First-principles data

1. V_O–2F complex near the Si4O5N2/Si(001) interface, at a depth of 0.6 Å in the Si from interface 2: hybrid DFT (HSE06) (remark: one site in one model; shallow levels aren't counted) stable charge state throughout the Si band gap 0.00 e
2. Si on Hf's site near the interface of HfO2/SiO2 on Si(001), 1.9 Å inside the amorphous HfO2 layer from interface 3 (second SiO2/HfO2 boundary), 6 O neighbours bonded: HISS (remark: one site in one model; shallow levels aren't counted) stable charge state throughout the Si band gap 0.00 e
3. H interstitial near SiO2/Si(001) with 1.5% biaxial compression, site in a-SiO2 at 1.4 Å from interface no. 1, bound to 1 Si in the +1 state and to 1 O in the -1 state: hybrid DFT (HSE06) (remark: one site in one model; shallow levels aren't counted) stable charge state throughout the Si band gap 1 e
4. O_i in the interfacial region of HfO2 on Si(001), 7.1 Å into the amorphous HfO2 from interface 2, the lower (001) face of Si against HfO2, bonded to 2 Hf + 1 O at charge 0, bonded to 3 Hf at charge -2: HISS (remark: one site in one model; shallow levels aren't counted; includes a wider rearrangement of the stack; its depth differs with its charge) stable charge state throughout the Si band gap -2 e
5. substitutional C on the Si site with added H near the Si3N4/Si(001) interface, at a depth of 3.8 Å in the Si from interface 1: DFT (r2SCAN) (remark: one site in one model; shallow levels aren't counted) stable charge state throughout the Si band gap 1 e